ZrSi3C4 (space group P-4m2) by mBEEF → average volume per atom 11.6 Å3/atom
Hf3ZrIr4As4 (space group P-43m) by DFT-PBEsol → average volume per atom 18.8 Å3/atom